Computed values

We ran rSCAN on hexagonal ZrGe2 [P6222] and found that its near-Fermi-level density of states (DOS, window half-width ≈ 0.2 eV) is 0.378 states/eV per atom.

We ran HSE06 on triclinic Mg2Ga2Sn3 [P-1] and found that its E_form is 0.02 eV/atom.

We ran SG4 on orthorhombic GaAlAsSb [Pmc21] and found that its G_Hill is 32.54 GPa, its Young's modulus (Voigt–Reuss–Hill average) is 82.95 GPa, its Poisson's ratio ν_H in the Hill approximation is 0.275, its empirical-model Hv is 4.913 GPa, its longitudinal sound speed in the polycrystalline material is 4.690 km s⁻¹ and its shear sound speed (polycrystalline) is 2.614 km s⁻¹.

We ran PBEsol on tetragonal MgPbBi2 [P4/mmm] and found that its near-Fermi-level density of states (DOS, window half-width ≈ 0.2 eV) is 0.492 states/eV per atom and its mean carrier speed at the Fermi energy is 9.156 10⁵ m/s.

When In2GaAlSb2As2 [Cm] (+1.6% uniaxial strain along [001], other dimensions held) is calculated with r2SCAN, the mean NN distance is 2.579 Å, the minimum first-shell distance around Al is 2.461 Å and the maximum first-shell Al–neighbour separation r_max is 2.774 Å.

We ran LDA on orthorhombic Y3Cu4Ge4 [Immm] (remark: doubtful: the average over energy may be far from the value at the Fermi level itself, and can even change the other way) and found that its near-Fermi-level density of states (DOS, window half-width ≈ 0.4 eV) is 0.244 states/eV per atom.

We ran OFR2 on monoclinic C2H5N3O3 [Cc] (at 2 GPa) and found that its calculated lowest direct bandgap is 3.258 eV.

We ran r2SCAN on monoclinic Y6ScGaN8 [P2/m] ((001)-plane biaxial strain: -3%) and found that its CBM effective mass is 0.23 m₀.

We ran HSE06 on tetragonal Ti2Co3Al [P4/mmm] (remark: doubtful) and found that its calculated E_gap is 0.00 eV.

We ran GLLB-SC on C6H14F2N2O10Sn2 [P-1] (at 3 GPa) (remark: doubtful) and found that its CBM effective mass is 3.48 m₀.

When tetragonal Pd2Ni2GeTi [P4mm] is calculated with PBEsol, the near-Fermi-level density of states (DOS, window half-width ≈ 0.2 eV) is 0.390 states/eV per atom.

When rock-salt CuH is calculated with LDA (remark: doubtful: the k-mesh, or the interpolation on it, may be too coarse), the G_Hill is 38.12 GPa, the Young's modulus (Voigt–Reuss–Hill average) is 106.5 GPa, the second-order elastic constant C11 is 200.6 GPa, the second-order elastic constant C12 is 159.7 GPa and the second-order elastic constant C44 is 57.74 GPa.

When triclinic C4H6O2Se2 [P-1] is calculated with PBEsol, the hole effective mass (harmonic mean over directions) is 3.431 m₀.

When monoclinic Cs2Rb2Au2PAs [Pm] is calculated with PET-OMat-S (machine-learned potential), the G_Hill is 4.18 GPa, the Young's modulus (Voigt–Reuss–Hill average) is 11.39 GPa, the Poisson's ratio ν_H in the Hill approximation is 0.363, the longitudinal sound speed in the polycrystalline material is 1.901 km s⁻¹, the shear sound speed (polycrystalline) is 0.882 km s⁻¹ and the θ_D from the mean sound velocity is 89.43 K.

When tetragonal LuCoGa5 [P4/mmm] (ε = +1.6% along [110], all other strain components zero) is calculated with r2SCAN, the mean NN distance is 2.586 Å, the minimum first-shell distance around Ga is 2.447 Å and the maximum first-shell Ga–neighbour separation r_max is 2.979 Å.

We ran r2SCAN on tetragonal La2Ir4GaSn3 [P-4m2] and found that its average volume per atom is 21.3 Å³ per atom.

Experimentally, Pb3Sb2O8 (phase not stated) has a density of 6.58 g/cm³ (293 K). We ran r2SCAN+rVV10 on Pb3Sb2O8 [C2/m] and found that its lattice parameter a is 10.99 Å, its b-axis length is 6.464 Å, its unit-cell parameter c is 7.973 Å, its D_calc is 7.943 g/cm³, its mean NN distance is 2.028 Å and its ∠(a, c) of the conventional cell is 132.9 °.

We ran PBEsol on LiNbO3-type ZnSnO3 [R3c] (+1.2% uniaxial strain along [1-100]) and found that its hole effective mass (harmonic mean over directions) is 2.416 m₀, its strain energy per atom is 1.027 meV per atom and its σ_uniaxial (tensile > 0) is 2.588 GPa.

We ran EAM (force field) on TaW4Mo5 [P4/mmm] (remark: without LO-TO splitting) and found that its highest phonon wavenumber at q = 0 (without LO–TO splitting) is 240 1/cm.

We ran PBEsol on cubic LaIn3 [Pm-3m] and found that its average volume per atom is 26.1 Å³ per atom.

When orthorhombic ZrTiCu [Cmmm] is calculated with HSE06, the B_0 is 116 GPa.

When trigonal In4B2P3As3 [P3m1] is calculated with SCAN, the E_form is 0.05 eV/atom.

When rhombohedral CuInSi2O6 [R3] ((0001)-plane biaxial strain: +0.5%) is calculated with r2SCAN, the strain energy per atom is 0.623 meV per atom and the average in-plane stress (σ_xx + σ_yy)/2 (tensile > 0) is 2.402 GPa.

When B6NP5 [Pmm2] (+3% biaxial strain in the (001) plane, other dimensions held) is calculated with r2SCAN+D4, the E_onset (α = 10 μm⁻¹) is 3.683 eV, the reflectance R at λ = 589 nm is 26.66 %, the refractive index at 589 nm is 3.134, the imaginary refractive index (589 nm) is 0.050, the refractive index at 193 nm is 3.699 and the imaginary refractive index (193 nm) is 3.137.